First-principles data

DD-PBE0 on HSE06 geometries run on HfZrO4 (hafnium zirconium oxide) (space group Pc, no. 7), (Ti_Hf–C_O) defect complex, polar orthorhombic phase, Hf and Zr in alternate (001) planes, charge +1, spin 1/2, on the O site with 2 Hf and 1 Zr at a mean 2.11 Å, about C1 symmetry, nucleus: Zr with 6 O at 2.03 to 2.28 Å and 1 C at 2.59 Å, 2.59 Å from the atom with the most spin (remark: not checked against measurements; this charge is never the stable one) finished: ⁹¹Zr quadrupole coupling constant CQ = -52.5 MHz
r2SCAN+rVV10 run on GaMe3 adsorbed on bare tetragonal SrTiO3(001), SrO-ended, coverage 0.83 per nm², intact (remark: the real surface's reconstruction is left out) finished: closest bonding distance of adsorbate C to surface Sr = 2.89 Å, closest bonding distance of adsorbate Ga to surface O = 1.90 Å, largest adsorption-induced change in Ga-C bond length = 0.064 Å, largest adsorption-induced change in C-H bond length = 0.010 Å
HSE06 on r2SCAN geometries run on In-Zn-O in the amorphous phase (In:Zn at. ratio 1:3), O atom (bonded to 2 In and 2 Zn; to 2 In and 1 Zn without the defect; 3.65 Å from the defect) at interstitial H (charge +1; as a hydroxyl; nearest metals Zn at 2.3 Å, Zn at 2.5 Å, In at 2.8 Å, In at 2.8 Å and In at 3.0 Å) (remark: such values missed their lab check; a learned potential made the glass; includes a lasting rearrangement of the glass) finished: ¹⁷O quadrupolar coupling constant C_Q = 3.65 MHz
LDA on PBEsol geometries run on Cu (space group Fm-3m), randomly placed I atoms on Cu sites, 5.8 per 100 lattice sites (remark: the lattice partly rebuilt itself on relaxing; a cell changed shape, which a film might not allow; not fully relaxed) finished: density of states at the Fermi level = 0.29 states/(eV atom)
PBEsol ΔSCF on r2SCAN+rVV10 geometries run on hydroxylated anatase TiO2 (001) facet with 4.7 singly coordinated OH groups per nm², surface Ti atom (bonded to 6 O; 1.5 Å below the adsorbate-free surface's top heavy atom) beside the adsorbed product of the step O-H* + Ti(OMe)4 → O-Ti(OMe)3* + MeOH, coverage 0.78 per nm² (remark: its lab check passed, but had no case like this; the real surface's full reconstruction is left out; the product may have lower forms; less sure, as electrons probably drifted into a level that the hole pulls down; less sure for a transition metal in a compound) finished: Ti 2p3/2 chemical shift referenced to the substrate's own Ti 2p3/2 line = 0.03 eV
r2SCAN on r2SCAN+rVV10 geometries run on bare Si0.5Ge0.5(100) slab with surface dimers buckled in a p(2 × 2) pattern, surface Ge atom (bonded to 2 Si and Ge, and to Ti of the adsorbate; 0.3 Å below the adsorbate-free surface's top heavy atom; one of 2 alike) beside reacted TiCl4 (split into Cl3Ti (on Ge and Si) and Cl (on Si)), coverage 0.82 per nm² (remark: one random arrangement of the alloy; other products may be lower) finished: Q_Bader of Ge (ground state) = -0.33 e, QTAIM charge of Ge in the presence of the core hole, including the hole's charge = -0.73 e, spread of the Ge 3d5/2 initial-state shifts across like atoms (highest minus lowest) = 0.06 eV
ωB97M-V//ωB97X-D3(BJ) run on the gas-phase dissociative ionization e⁻ + MnCp(CO)2(NCMe) → Mn(CO)2(NCMe) + Cp⁺ + 2 e⁻, NCMe: acetonitrile (remark: not checked against measurements; the double hybrid and the other functionals disagree; spin-contaminated) finished: Eth (thermochemical, 0 K) = 12.10 eV
PBEsol on HSE06 geometries run on La-doped HfO2/SiO2/Si(001), O vacancy with added H (charge +3; 2.2 Å into the amorphous HfO2 from the SiO2/HfO2 interface nearest the channel's upper face; nearest its centre are H at 0.0 Å, O at 1.0 Å and O at 1.6 Å) in a stack (remark: atoms' shifts narrowly missed their lab check; one small model of the interface; includes a wider rearrangement of the stack; atoms move off their sites; the passivant doesn't stay bonded at the defect) finished: defect-induced initial-state O 1s core-level shift for one atom 3.2 Å from the defect center = 0.93 eV, defect-induced initial-state O 1s core-level shift for one atom 3.3 Å from the defect center = 1.03 eV, initial-state ΔBE(O 1s) due to the defect (single atom, lower ΔBE of 2 site types 3.8 Å from defect center) = 0.14 eV, defect-induced ΔEB(O 1s) (initial state, one atom 3.8 Å from the defect center, higher of 2 distinct values there) = 0.23 eV
one-shot HSE06 on r2SCAN+rVV10 orbitals and geometries run on unsupported (110) thin film of fluorite-structured CeO2 (Fm-3m) with 8 cation layers, at +2% biaxial strain, bare (remark: not checked against measurements) finished: surface energy (mean of both faces, relative to the equally strained crystal) = 1.16 J m⁻², energy relative to the bulk cubic (fluorite, Fm-3m) phase without strain = 440.6 meV per cation, energy of the equally strained crystal that it was cut from relative to the bulk cubic (fluorite, Fm-3m) phase without strain = 47.1 meV per cation
hybrid DFT (HSE06) run on BN (space group F-43m, no. 216), Si_B defect, net spin 0 μB at charge +1 and 1 μB at charge 0 (remark: one charge is never the lowest (negative U); the carrier changes its orbital on the way; depends on the cell's size; such barriers missed their lab check, and real ones can be far lower) finished: classical barrier for electron capture at charge state +1 (configuration-coordinate diagram) = 0.04 eV, Marcus-theory energy barrier to electron capture, initial charge +1 = 0.04 eV
B2GP-PLYP-D3(BJ)//ωB97X-D3(BJ) run on gas-phase dissociation Zr(GeH3)(NMe2)3 → Zr(NMe2)3 + GeH3 (remark: not checked against measurements) finished: 0 K bond dissociation energy = 3.08 eV
hybrid DFT (HSE06) run on InP (indium phosphide), (V_In–S_P) defect complex, charge 0, spin 1, about Cs symmetry, nucleus: S with 3 In at 2.54 to 2.55 Å, part of the defect, 4.33 Å from the atom with the most spin (remark: the ground state is unsure) finished: ³³S NQCC = 16.2 MHz, η_EFG = 0.07, Voronoi atomic spin population ρ = 0.010 electrons, site-projected net spin of p character (PAW sphere) = 0.005 electrons
CCSD(T) with measured sublimation enthalpies and rev-vdW-DF2's formation energy of the solid run on the reaction W(CO)6(g) + 4 SiH3Cl(g) → WSi2(s) + 2 SiCl2(g) + 6 CO(g) + 6 H2(g) finished: reaction enthalpy ΔH at T = 298 K = 4.14 eV
r2SCAN+rVV10 run on Si(100)-(2×1), with one H on each dimer atom, band of the symmetric C-H stretch of CH3 bonded to C (6 modes per cell) at the reacting site after the step Si-H* + Mo(NtBu)2(NMe2)2 → Si-Mo(NtBu)2(NMe2)* + HNMe2, 1.2 nm² cell (remark: the product may have lower forms) finished: ω_harm (intensity-weighted mean) = 3014 cm^-1, fundamental frequency in the Morse oscillator model = 2887 cm^-1, harmonic frequency with H replaced by D = 2165 cm^-1
RPBE//rev-vdW-DF2 run on conversion of adsorbed Cp to adsorbed CHCHCHCHCH on Pt(111) finished: activation barrier relative to the adsorbed reactant = 1.54 eV
DD-RSH-CAM run on YAG (Y3Al5O12) (space group Ia-3d), Cr on Al's site, on the 16a site with 6 O neighbours at a mean 1.92 Å finished: shortest Cr–O separation, defect charge +3 = 1.80 Å, off-centre displacement of the Cr atom at charge +3 = 0.20 Å, shortest Cr–O separation, defect charge +1 = 1.90 Å, off-centre displacement of the Cr atom at charge +1 = 0.00 Å, shortest Cr–O separation, defect charge 0 = 1.98 Å, off-centre displacement of the Cr atom at charge 0 = 0.00 Å